Relaxed structures from a DFT study of these cases:
- an O vacancy with added NH near the interface of Al2O3 on GaN(0001)
- an O vacancy near the interface of Al2O3 on GaN(0001)

They can include metastable forms and reference structures, such as a clean host or a free molecule. Learned potentials proposed many of the starting structures, and made any amorphous part.

A periodic cell (Al52Ga75H5N76O78, charge +2), relaxed in r2SCAN:
286
Lattice="11.4785 0 0 -0.4415 11.47 0 -0.3313 -0.3754 23.6772" pbc="T T T"
N 7.853 5.502 0.043
N 0.79 10.095 0.043
N 8.73 2.465 0.118
N 2.518 4.009 0.067
N 10.945 4.79 0.136
N 6.531 0.177 0.236
N 0.328 1.693 0.195
N 4.745 6.269 0.174
N 6.956 8.561 0.157
N 3.897 9.367 0.192
N 1.677 7.065 0.254
N 10.037 7.839 0.297
N 9.15 10.9 0.29
Ga 5.151 1.49 0.67
Ga 2.151 2.201 0.695
Ga 7.343 3.745 0.678
Ga 4.303 4.469 0.742
Ga 2.539 10.632 0.745
Ga 10.466 3.011 0.774
Ga 1.221 5.244 0.798
Ga 9.566 6.011 0.806
Ga 6.549 6.757 0.774
Ga 3.474 7.576 0.817
Ga 0.336 8.362 0.831
Ga 5.661 9.833 0.827
Ga 10.961 11.342 0.801
Ga 8.29 0.738 0.853
Ga 8.677 9.093 0.886
N 5.178 1.442 2.668
N 2.105 2.201 2.672
N 10.493 2.97 2.727
N 7.388 3.73 2.685
N 4.301 4.488 2.712
N 1.222 5.261 2.744
N 6.525 6.787 2.739
N 2.534 10.621 2.712
N 10.946 11.374 2.746
N 8.279 0.693 2.783
N 9.603 6.016 2.759
N 3.431 7.561 2.759
N 0.346 8.329 2.77
N 8.715 9.092 2.813
N 5.643 9.855 2.766
Ga 3.426 0.935 3.338
Ga 5.632 3.213 3.333
Ga 6.5 0.184 3.369
Ga 0.348 1.696 3.356
Ga 8.718 2.482 3.374
Ga 2.543 3.972 3.355
Ga 10.934 4.747 3.382
Ga 7.833 5.498 3.365
Ga 4.757 6.269 3.352
Ga 1.665 7.041 3.388
Ga 10.051 7.803 3.389
Ga 6.949 8.568 3.407
Ga 3.864 9.356 3.368
Ga 0.789 10.11 3.398
Ga 9.171 10.884 3.398
N 6.509 0.173 5.322
N 3.418 0.929 5.303
N 0.34 1.686 5.319
N 8.729 2.459 5.335
N 5.635 3.215 5.303
N 2.537 3.972 5.32
N 10.93 4.74 5.339
N 7.838 5.508 5.326
N 4.753 6.28 5.314
N 1.654 7.032 5.342
N 10.05 7.799 5.346
N 3.862 9.35 5.324
N 0.775 10.097 5.346
N 6.956 8.579 5.357
N 9.171 10.873 5.35
Ga 5.178 1.437 5.949
Ga 4.307 4.493 5.925
Ga 3.424 7.561 5.933
Ga 11.377 -0.092 5.981
Ga 8.274 0.671 5.969
Ga 2.097 2.19 5.969
Ga 10.498 2.954 5.974
Ga 7.397 3.728 5.959
Ga 1.214 5.245 5.971
Ga 9.602 6.015 5.966
Ga 6.519 6.789 5.954
Ga 0.332 8.313 5.978
Ga 8.733 9.085 5.977
Ga 5.626 9.865 5.966
Ga 2.537 10.622 5.963
N -0.092 -0.112 7.939
N 8.277 0.648 7.929
N 5.171 1.432 7.901
N 2.093 2.179 7.938
N 10.507 2.937 7.938
N 7.406 3.722 7.915
N 4.315 4.499 7.885
N 1.207 5.231 7.944
N 9.598 6.004 7.924
N 6.534 6.8 7.914
N 3.42 7.559 7.886
N 0.334 8.299 7.943
N 8.752 9.075 7.934
N 5.626 9.87 7.922
N 2.528 10.614 7.915
Ga 8.731 2.429 8.54
Ga 5.631 3.208 8.51
Ga 2.566 3.96 8.53
Ga 4.754 6.299 8.477
Ga 1.671 7.023 8.525
Ga 6.969 8.605 8.533
Ga 3.855 9.348 8.533
Ga 6.499 0.189 8.584
Ga 3.424 0.91 8.574
Ga 0.335 1.65 8.606
Ga 10.898 4.728 8.573
Ga 7.837 5.508 8.565
Ga 10.047 7.771 8.574
Ga 0.783 10.082 8.58
Ga 9.183 10.863 8.582
N 5.628 3.217 10.444
N 4.784 6.312 10.425
N 3.4 0.897 10.54
N 8.737 2.42 10.479
N 2.607 3.956 10.497
N 7.812 5.506 10.535
N 1.679 6.985 10.506
N 6.981 8.645 10.472
N 3.837 9.348 10.471
N 9.205 10.863 10.533
N 6.461 0.236 10.552
N 0.328 1.605 10.599
N 10.872 4.719 10.558
N 10.057 7.733 10.556
N 0.795 10.022 10.559
Ga 7.395 3.686 11.042
Ga 1.221 5.179 10.999
Ga 2.105 2.18 11.134
Ga 10.47 2.898 11.127
Ga 4.384 4.538 11.063
Ga 6.519 6.846 11.094
Ga 3.435 7.574 11.094
Ga 0.346 8.232 11.08
Ga 8.759 9.099 11.115
Ga 5.61 9.893 11.09
Ga 8.27 0.647 11.2
Ga 5.107 1.513 11.21
Ga 2.538 10.589 11.198
Ga 9.533 5.988 11.284
Ga -0.53 11.255 11.3
H 8.345 0.576 12.733
O 4.967 4.775 12.837
O 1.121 4.916 12.839
O 7.353 3.277 12.861
N 3.907 7.303 12.875
O 6.599 7.336 12.862
O 5.309 9.944 12.901
O 4.639 2.051 13.027
O 1.849 2.32 12.97
O 9.071 8.956 12.951
O 10.428 2.936 13.08
O -0.273 10.678 13.11
O 2.535 10.732 13.094
O 9.106 6.146 13.151
O 0.533 7.796 13.165
H 1.119 8.464 13.585
Al 5.694 3.343 13.717
Al 0.582 3.42 13.746
Al 8.148 7.648 13.714
Al 5.299 8.311 13.848
Al 8.776 2.882 13.882
Al 4.109 5.806 14.049
Al 0.925 6.204 13.989
Al 4.142 10.83 13.979
Al 10.409 9.333 14.188
Al 3.032 2.369 14.334
Al 1.125 11.142 14.318
O 8.644 1.347 14.787
O 2.475 6.169 14.803
O 4.112 3.862 14.922
O -0.261 5.24 14.89
Al 9.385 5.736 14.945
O 6.944 8.611 14.874
O 5.553 0.454 14.984
O 4.239 9.36 14.992
O 3.104 0.714 15.143
O 5.101 6.775 15.137
O 9.652 7.693 15.102
O 0.427 0.752 15.216
O 6.604 2.996 15.241
O 8.954 4.028 15.153
O 0.672 9.543 15.178
O 1.493 3.078 15.257
O 9.369 10.327 15.286
Al 10.145 0.575 15.435
Al 7.015 1.184 15.603
O 7.571 5.977 15.633
Al 7.892 9.657 15.982
Al 6.501 7.303 16.173
Al 7.454 4.252 16.27
Al 4.507 0.851 16.487
Al 2.472 6.55 16.531
Al 0.715 2.063 16.612
O 7.207 11.109 16.591
Al 4.336 4.033 16.706
Al -0.1 5.202 16.694
Al 4.101 9.188 16.707
O 10.371 1.629 16.809
O 0.745 6.735 16.815
O 2.638 8.253 16.843
O 9.749 5.866 16.942
Al 0.935 8.938 16.87
Al 9.586 7.645 17.059
O 7.937 8.28 17.104
O 6.135 1.471 17.206
O 3.816 2.414 17.192
O 5.92 4.584 17.353
O 3.191 5.237 17.435
O 5.34 8.074 17.38
O 10.709 8.96 17.423
O 0.226 3.686 17.476
O 3.997 10.787 17.467
O 8.502 3.869 17.752
Al 9.496 2.482 18.037
Al 7.11 0.396 18.104
O 1.566 1.421 18.094
O 1.52 9.826 18.437
O 8.491 1.197 18.747
Al 9.05 5.393 18.704
Al 3.283 2.324 18.902
O 9.673 7.23 18.992
Al 5.068 7.697 19.096
Al 10.285 9.377 19.111
Al 1.556 -0.021 19.166
Al 5.882 4.654 19.196
O 5.906 10.818 19.282
O -0.622 11.087 19.277
Al 0.331 3.517 19.361
O 2.16 3.679 19.393
O 10.716 4.997 19.393
Al 2.921 5.337 19.399
O 4.639 6.027 19.424
O 1.65 6.657 19.433
O 3.738 8.838 19.427
O 8.69 10.16 19.375
Al 4.098 10.673 19.39
O 10.562 2.258 19.452
O 3.399 0.616 19.58
O 4.806 3.271 19.633
Al 1.929 8.465 19.648
Al 9.873 0.549 19.688
O 7.527 5.219 19.705
Al -0.22 6.694 19.829
Al 7.122 9.71 19.883
O 6.503 8.118 19.951
O 0.091 8.524 20.074
O 1.584 -0.281 21.119
O 6.728 2.09 21.334
O 0.521 3.651 21.298
O 3.032 5.164 21.311
O 3.967 10.634 21.334
O 9.336 0.662 21.416
Al 5.229 2.939 21.533
O 5.793 4.772 21.523
O 2.026 8.649 21.47
O 3.413 2.293 21.562
O 8.955 3.869 21.58
Al 7.591 5.141 21.649
O 10.759 6.321 21.554
Al 3.155 0.471 21.681
O 8.01 6.93 21.733
O 4.824 7.653 21.741
O 7.243 9.778 21.651
Al 2.229 3.649 21.841
O 10.026 9.28 21.753
Al 0.472 9.604 21.772
Al 8.336 2.149 21.908
Al 10.598 4.524 21.936
Al 6.627 8.086 21.895
Al 4.474 5.905 21.988
Al 3.651 9.01 22.013
Al 9.616 7.54 22.147
Al 8.768 10.501 22.146
H 6.237 -0.228 22.892
H -0.03 1.297 22.85
H 1.347 6.716 22.91
N 3.083 0.515 23.656
N 5.258 2.868 23.653

A periodic cell (Al52Ga75H5N76O78, charge +2), relaxed in r2SCAN:
286
Lattice="11.4785 0 0 -0.4415 11.47 0 -0.3313 -0.3754 23.6772" pbc="T T T"
N 7.847 5.493 0.042
N 0.786 10.086 0.042
N 8.725 2.458 0.117
N 2.517 4.005 0.07
N 10.939 4.784 0.125
N 6.528 0.169 0.232
N 0.324 1.688 0.19
N 4.737 6.259 0.184
N 6.951 8.549 0.16
N 3.893 9.358 0.19
N 1.671 7.059 0.253
N 10.029 7.832 0.305
N 9.143 10.89 0.295
Ga 5.147 1.481 0.665
Ga 2.146 2.196 0.691
Ga 7.338 3.737 0.672
Ga 4.299 4.461 0.749
Ga 2.535 10.625 0.738
Ga 8.286 0.732 0.849
Ga 10.462 3.008 0.766
Ga 1.212 5.239 0.792
Ga 9.56 6.001 0.802
Ga 6.544 6.746 0.775
Ga 3.467 7.57 0.818
Ga 0.33 8.355 0.831
Ga 5.655 9.825 0.822
Ga 10.957 11.336 0.796
Ga 8.67 9.085 0.888
N 5.173 1.438 2.661
N 2.1 2.198 2.667
N 10.489 2.968 2.72
N 7.382 3.725 2.678
N 4.295 4.482 2.714
N 1.216 5.256 2.738
N 6.52 6.78 2.736
N 2.53 10.618 2.705
N 10.943 11.372 2.739
N 8.276 0.69 2.778
N 9.598 6.009 2.756
N 3.426 7.556 2.757
N 0.342 8.325 2.768
N 8.711 9.087 2.811
N 5.638 9.85 2.762
Ga 3.42 0.932 3.332
Ga 5.629 3.209 3.331
Ga 6.497 0.182 3.359
Ga 0.343 1.694 3.351
Ga 8.715 2.482 3.367
Ga 2.537 3.969 3.353
Ga 10.93 4.743 3.38
Ga 7.828 5.491 3.363
Ga 4.753 6.264 3.351
Ga 1.66 7.035 3.383
Ga 10.046 7.796 3.384
Ga 6.946 8.561 3.4
Ga 3.858 9.352 3.362
Ga 0.785 10.107 3.392
Ga 9.169 10.88 3.39
N 6.507 0.177 5.31
N 3.411 0.929 5.295
N 0.334 1.687 5.311
N 8.726 2.465 5.325
N 5.631 3.215 5.297
N 2.53 3.974 5.316
N 10.926 4.74 5.336
N 7.832 5.505 5.32
N 4.749 6.277 5.309
N 1.649 7.031 5.333
N 10.045 7.796 5.336
N 6.957 8.572 5.344
N 3.855 9.347 5.316
N 0.769 10.097 5.337
N 9.171 10.871 5.339
Ga 5.171 1.439 5.939
Ga 4.301 4.491 5.924
Ga 3.417 7.555 5.93
Ga 5.627 9.862 5.936
Ga 11.374 -0.089 5.977
Ga 8.279 0.675 5.952
Ga 2.088 2.193 5.964
Ga 10.493 2.956 5.973
Ga 7.39 3.727 5.959
Ga 1.208 5.249 5.974
Ga 9.594 6.015 5.964
Ga 6.514 6.787 5.953
Ga 0.326 8.311 5.968
Ga 8.731 9.085 5.97
Ga 2.528 10.623 5.956
N -0.091 -0.104 7.931
N 8.292 0.659 7.903
N 5.164 1.436 7.89
N 2.083 2.188 7.929
N 10.505 2.94 7.934
N 7.397 3.723 7.913
N 4.308 4.496 7.879
N 1.201 5.243 7.943
N 9.587 6.006 7.915
N 6.527 6.799 7.909
N 3.417 7.552 7.879
N 0.325 8.296 7.92
N 8.753 9.08 7.922
N 5.637 9.867 7.878
N 2.518 10.614 7.91
Ga 6.516 0.184 8.526
Ga 8.728 2.437 8.543
Ga 5.623 3.212 8.515
Ga 2.557 3.967 8.529
Ga 4.752 6.289 8.486
Ga 1.659 7.04 8.539
Ga 6.971 8.606 8.519
Ga 3.872 9.347 8.48
Ga 3.412 0.92 8.556
Ga 0.332 1.656 8.615
Ga 10.889 4.734 8.57
Ga 7.829 5.508 8.571
Ga 10.048 7.771 8.578
Ga 0.761 10.066 8.574
Ga 9.186 10.868 8.577
N 4.778 6.297 10.434
N 3.875 9.36 10.405
N 6.507 0.229 10.458
N 3.388 0.912 10.538
N 8.731 2.438 10.48
N 5.609 3.217 10.454
N 2.591 3.969 10.488
N 10.859 4.733 10.542
N 7.793 5.512 10.538
N 1.673 7.019 10.509
N 10.048 7.736 10.531
N 6.979 8.655 10.456
N 0.771 10.001 10.544
N 9.22 10.874 10.526
N 0.33 1.622 10.611
Ga 1.209 5.209 10.982
Ga 2.533 10.572 11.025
Ga 5.168 1.455 11.133
Ga 10.464 2.92 11.139
Ga 7.378 3.693 11.068
Ga 4.359 4.53 11.086
Ga 6.509 6.869 11.09
Ga 3.443 7.595 11.055
Ga 8.765 9.103 11.097
Ga 5.627 9.927 11.065
Ga 8.28 0.654 11.182
Ga 2.095 2.213 11.167
Ga 0.315 8.218 11.225
Ga 9.523 6.006 11.283
Ga -0.513 11.267 11.305
H 8.313 0.585 12.715
O 1.072 5.034 12.806
N 3.926 7.573 12.846
O 7.296 3.283 12.88
O 4.788 4.67 12.935
O 6.555 7.397 12.859
O 9.07 8.96 12.924
O 5.374 10.16 12.88
O 4.905 1.621 12.987
O 1.838 2.475 12.997
O 2.607 10.453 12.991
O 10.396 3.004 13.077
O 9.03 6.134 13.139
O 0.243 7.854 13.13
O -0.22 10.731 13.117
H 2.731 9.501 13.185
Al 8.138 7.672 13.688
Al 5.606 3.163 13.767
Al 0.504 3.608 13.777
Al 5.315 8.551 13.81
Al 8.738 2.901 13.892
Al 4.128 6.061 13.892
Al 0.87 6.386 13.913
Al 4.207 11.207 13.932
Al 10.554 9.181 14.087
Al 1.053 11.093 14.416
Al 2.779 2.337 14.504
O 2.485 6.182 14.68
O 8.684 1.34 14.773
O -0.241 5.25 14.841
O 3.042 0.597 14.854
Al 9.374 5.748 14.927
O 6.944 8.661 14.86
O 4.267 9.574 14.942
O 4.124 3.431 14.976
O 9.629 7.647 15.092
O 5.58 0.545 15.195
O 8.965 4.047 15.165
O 5.048 6.837 15.159
O 0.695 9.519 15.219
O 9.441 10.267 15.223
O 0.432 0.725 15.337
O 6.67 2.976 15.257
O 1.349 3.091 15.324
Al 10.147 0.52 15.456
Al 7.115 1.224 15.688
O 7.55 5.987 15.676
Al 7.961 9.667 15.952
Al 6.489 7.344 16.148
Al 7.46 4.261 16.281
Al 2.563 6.547 16.412
Al 4.123 9.246 16.638
O 7.323 11.135 16.621
Al 4.715 0.89 16.716
Al 0.619 2.049 16.697
Al 4.328 3.94 16.689
Al -0.058 5.208 16.65
O 0.82 6.738 16.728
O 2.705 8.248 16.791
O 10.305 1.596 16.851
Al 0.963 8.856 16.86
O 9.796 5.864 16.954
Al 9.578 7.632 17.038
O 7.948 8.302 17.087
O 3.83 2.331 17.287
O 5.899 4.521 17.339
O 3.186 5.189 17.344
O 6.288 1.513 17.352
O 5.357 8.141 17.363
O 10.733 8.903 17.428
O 0.163 3.7 17.514
O 4.036 10.792 17.525
O 8.507 3.877 17.767
O 1.541 1.418 18.137
Al 9.501 2.498 18.095
Al 7.228 0.349 18.178
O 1.537 9.785 18.43
Al 9.052 5.397 18.711
O 8.53 1.217 18.857
Al 3.279 2.313 18.994
O 9.658 7.222 19.01
Al 5.066 7.696 19.057
Al 10.287 9.35 19.097
Al 1.568 -0.059 19.159
Al 5.874 4.64 19.171
O 5.94 10.779 19.304
O -0.609 11.055 19.273
Al 0.333 3.535 19.388
O 2.158 3.696 19.376
Al 2.915 5.343 19.367
O 4.627 6.019 19.36
O 1.632 6.647 19.41
O 8.696 10.143 19.364
Al 4.127 10.643 19.432
O 10.602 2.251 19.488
O 10.687 4.987 19.466
O 3.743 8.818 19.465
O 3.405 0.582 19.603
Al 9.927 0.549 19.729
O 4.809 3.265 19.659
O 7.511 5.212 19.7
Al 1.93 8.448 19.654
Al -0.234 6.692 19.848
O 6.495 8.072 19.948
Al 7.147 9.647 19.881
O 0.089 8.515 20.084
O 1.583 -0.307 21.12
O 6.723 2.074 21.347
O 0.533 3.66 21.31
O 3.034 5.168 21.297
O 9.36 0.646 21.445
O 3.978 10.62 21.356
O 3.391 2.286 21.534
Al 5.233 2.938 21.538
O 5.785 4.772 21.531
O 2.022 8.625 21.477
O 8.948 3.858 21.578
Al 7.584 5.13 21.64
O 10.771 6.332 21.579
O 7.256 9.74 21.648
Al 3.148 0.454 21.678
O 8.012 6.913 21.736
O 4.823 7.632 21.754
O 10.024 9.268 21.763
Al 0.466 9.583 21.771
Al 8.337 2.136 21.906
Al 2.232 3.659 21.851
Al 10.592 4.528 21.918
Al 6.621 8.058 21.899
Al 4.467 5.894 22.003
Al 3.65 8.987 22.01
Al 9.61 7.535 22.157
Al 8.766 10.483 22.154
H -0.035 1.29 22.846
H 6.23 -0.235 22.887
H 1.339 6.714 22.91
N 3.078 0.511 23.65
N 5.248 2.861 23.647

A periodic cell (Al52Ga75H5N76O78, charge +2), relaxed in r2SCAN:
286
Lattice="11.4785 0 0 -0.4415 11.47 0 -0.3313 -0.3754 23.6772" pbc="T T T"
N 7.86 5.5 0.046
N 0.793 10.091 0.04
N 8.737 2.463 0.111
N 2.523 4.006 0.079
N 10.949 4.791 0.119
N 6.537 0.176 0.232
N 0.334 1.692 0.189
N 4.75 6.266 0.169
N 1.684 7.065 0.25
N 6.964 8.556 0.156
N 3.905 9.368 0.188
N 10.043 7.836 0.294
N 9.153 10.894 0.285
Ga 5.155 1.488 0.665
Ga 2.156 2.197 0.691
Ga 7.35 3.743 0.666
Ga 4.307 4.472 0.742
Ga 2.542 10.63 0.734
Ga 8.298 0.738 0.842
Ga 10.472 3.015 0.757
Ga 1.22 5.246 0.789
Ga 9.574 6.01 0.795
Ga 6.553 6.754 0.766
Ga 3.481 7.576 0.807
Ga 0.341 8.361 0.824
Ga 5.667 9.832 0.817
Ga 10.965 11.341 0.788
Ga 8.684 9.09 0.878
N 5.184 1.443 2.664
N 2.111 2.203 2.671
N 10.503 2.974 2.717
N 7.396 3.731 2.676
N 4.306 4.491 2.711
N 1.228 5.265 2.739
N 6.531 6.789 2.732
N 2.541 10.623 2.707
N 10.955 11.377 2.738
N 8.288 0.695 2.775
N 9.613 6.017 2.752
N 3.437 7.564 2.751
N 0.355 8.331 2.766
N 8.725 9.094 2.807
N 5.649 9.858 2.76
Ga 3.433 0.935 3.336
Ga 5.643 3.215 3.327
Ga 6.51 0.187 3.362
Ga 0.355 1.698 3.354
Ga 8.73 2.486 3.365
Ga 2.549 3.974 3.353
Ga 10.944 4.749 3.381
Ga 7.844 5.498 3.356
Ga 4.765 6.272 3.351
Ga 1.674 7.043 3.386
Ga 10.061 7.803 3.384
Ga 6.96 8.569 3.399
Ga 3.871 9.357 3.364
Ga 0.797 10.112 3.395
Ga 9.182 10.886 3.392
N 6.518 0.185 5.314
N 3.422 0.939 5.299
N 0.346 1.695 5.316
N 8.74 2.472 5.324
N 5.642 3.226 5.291
N 2.538 3.983 5.314
N 10.94 4.749 5.336
N 7.848 5.518 5.31
N 4.758 6.291 5.307
N 1.661 7.042 5.337
N 10.06 7.808 5.336
N 6.966 8.589 5.343
N 3.865 9.359 5.318
N 0.781 10.108 5.341
N 9.184 10.883 5.344
Ga 5.182 1.452 5.947
Ga 4.31 4.503 5.926
Ga 3.428 7.57 5.947
Ga 11.388 -0.079 5.994
Ga 8.286 0.686 5.963
Ga 2.1 2.204 5.976
Ga 10.506 2.966 5.982
Ga 7.403 3.741 5.952
Ga 1.22 5.261 5.985
Ga 9.608 6.027 5.967
Ga 6.527 6.799 5.95
Ga 0.339 8.325 5.984
Ga 8.742 9.096 5.974
Ga 5.632 9.874 5.955
Ga 2.54 10.633 5.971
N -0.072 -0.097 7.947
N 8.295 0.667 7.913
N 5.175 1.45 7.891
N 2.098 2.199 7.935
N 10.521 2.949 7.94
N 7.416 3.737 7.899
N 4.314 4.511 7.867
N 1.216 5.253 7.949
N 9.608 6.018 7.915
N 6.542 6.813 7.892
N 3.425 7.573 7.891
N 0.343 8.313 7.932
N 8.766 9.089 7.922
N 5.635 9.882 7.897
N 2.53 10.63 7.915
Ga 8.741 2.448 8.549
Ga 5.638 3.232 8.51
Ga 4.77 6.299 8.494
Ga 6.98 8.614 8.523
Ga 3.868 9.362 8.534
Ga 6.515 0.199 8.561
Ga 3.427 0.927 8.59
Ga 0.353 1.665 8.641
Ga 2.575 3.976 8.552
Ga 10.908 4.744 8.588
Ga 7.846 5.524 8.565
Ga 1.673 7.05 8.569
Ga 10.068 7.783 8.594
Ga 0.792 10.077 8.619
Ga 9.198 10.875 8.586
N 5.632 3.258 10.429
N 4.779 6.326 10.41
N 6.986 8.671 10.448
N 6.49 0.253 10.5
N 3.401 0.927 10.539
N 8.743 2.449 10.479
N 2.603 3.978 10.506
N 7.814 5.535 10.519
N 1.682 7.026 10.525
N 10.067 7.75 10.54
N 3.856 9.384 10.455
N 9.223 10.882 10.527
N 0.349 1.633 10.628
N 10.874 4.742 10.554
N 0.804 10.014 10.575
Ga 1.222 5.222 11.016
Ga 7.392 3.722 11.059
Ga 4.374 4.566 11.087
Ga 6.506 6.873 11.078
Ga 3.473 7.589 11.088
Ga 8.768 9.112 11.109
Ga 5.622 9.928 11.08
Ga 8.278 0.672 11.188
Ga 5.145 1.528 11.18
Ga 2.123 2.217 11.219
Ga 10.475 2.929 11.158
Ga 2.54 10.612 11.211
Ga 9.533 6.02 11.292
Ga 0.337 8.231 11.261
Ga -0.509 11.271 11.316
H 8.329 0.591 12.719
O 1.1 5.024 12.84
O 6.57 7.385 12.837
O 4.785 1.954 12.944
O 7.324 3.36 12.872
O 4.8 4.798 12.91
N 3.744 7.572 12.935
O 9.076 8.948 12.925
O 5.355 10.029 12.891
O 1.838 2.452 13.048
O 10.397 3.002 13.081
O 9.033 6.125 13.136
O -0.242 10.702 13.094
O 2.563 10.807 13.088
O 0.25 7.844 13.161
H 2.994 8.109 13.368
Al 8.136 7.662 13.679
Al 5.612 3.321 13.75
Al 0.508 3.587 13.805
Al 5.314 8.396 13.829
Al 8.73 2.903 13.896
Al 4.019 6.034 13.968
Al 0.839 6.362 13.957
Al 4.17 10.916 13.953
Al 10.57 9.193 14.09
Al 1.137 11.139 14.316
Al 2.849 2.406 14.532
O 8.657 1.328 14.747
O -0.287 5.224 14.84
O 2.407 6.163 14.814
Al 9.344 5.734 14.926
O 6.967 8.619 14.859
O 5.545 0.49 15.013
O 4.114 3.635 14.984
O 4.258 9.438 14.987
O 5.088 6.842 15.093
O 9.663 7.624 15.1
O 3.061 0.736 15.195
O 0.421 0.776 15.186
O 6.654 2.986 15.226
O 8.982 4.015 15.191
O 0.72 9.614 15.228
O 9.441 10.244 15.217
Al 10.145 0.5 15.38
O 1.364 3.137 15.363
Al 7.034 1.181 15.6
O 7.539 5.949 15.637
Al 7.959 9.643 15.952
Al 6.505 7.314 16.145
Al 7.464 4.23 16.29
Al 4.513 0.846 16.504
Al 0.624 1.981 16.644
Al -0.161 5.073 16.649
Al 2.406 6.494 16.551
O 7.259 11.101 16.566
Al 4.342 3.98 16.723
Al 4.074 9.165 16.678
O 10.325 1.454 16.845
O 0.725 6.518 16.93
O 2.59 8.222 16.853
Al 0.976 9.101 16.896
O 9.723 5.826 16.963
Al 9.627 7.613 17.03
O 7.973 8.269 17.085
O 6.152 1.452 17.213
O 3.811 2.377 17.256
O 5.92 4.545 17.36
O 3.221 5.211 17.441
O 5.333 8.066 17.364
O 10.763 8.918 17.434
O 0.002 3.564 17.519
O 3.978 10.765 17.468
O 8.497 3.825 17.779
Al 9.549 2.462 18.036
Al 7.144 0.375 18.087
O 1.525 1.403 18.122
O 1.557 9.86 18.478
Al 9.055 5.366 18.702
O 8.489 1.193 18.772
Al 3.271 2.317 18.939
O 9.699 7.227 19.005
Al 5.071 7.684 19.075
Al 10.269 9.316 19.116
Al 1.531 -0.018 19.211
Al 5.885 4.644 19.186
O 5.904 10.802 19.26
O -0.63 11.031 19.309
Al 0.303 3.474 19.394
O 2.128 3.675 19.373
Al 2.927 5.32 19.387
O 4.647 6.018 19.44
O 3.746 8.821 19.441
O 8.682 10.129 19.374
Al 4.092 10.663 19.366
O 10.56 2.202 19.507
O 10.696 4.961 19.47
O 1.674 6.647 19.468
O 3.393 0.613 19.61
Al 9.861 0.508 19.686
O 4.795 3.278 19.658
O 7.525 5.215 19.706
Al 1.942 8.451 19.655
Al -0.195 6.673 19.818
O 6.499 8.099 19.948
Al 7.109 9.695 19.873
O 0.11 8.513 20.084
O 1.577 -0.275 21.144
O 0.527 3.618 21.323
O 3.038 5.141 21.313
O 3.98 10.631 21.335
O 9.323 0.637 21.422
O 6.718 2.079 21.352
Al 5.227 2.942 21.526
O 5.802 4.766 21.542
O 2.034 8.653 21.48
O 3.41 2.29 21.57
O 8.951 3.861 21.584
Al 7.595 5.134 21.633
O 10.787 6.327 21.565
O 7.234 9.764 21.647
Al 3.165 0.464 21.666
O 8.018 6.92 21.735
O 4.83 7.646 21.755
O 10.025 9.267 21.753
Al 0.471 9.595 21.757
Al 8.34 2.136 21.889
Al 2.23 3.641 21.853
Al 10.6 4.526 21.899
Al 6.63 8.072 21.883
Al 4.478 5.898 21.972
Al 3.664 9.008 22
Al 9.627 7.53 22.138
Al 8.761 10.482 22.137
H -0.018 1.295 22.844
H 6.239 -0.227 22.887
H 1.348 6.717 22.906
N 3.09 0.513 23.656
N 5.26 2.867 23.659
